NbRhCoAg (space group Pmmm, No. 47), +1% biaxial strain in the (001) plane by WC -> theoretical bandgap energy 0.00 eV
Ta2O5 (space group Pmmn) by DFT-PBE -> theoretical bandgap energy 2.30 eV [measured: Ta2O5 (phase not stated): band gap = 4.0 eV]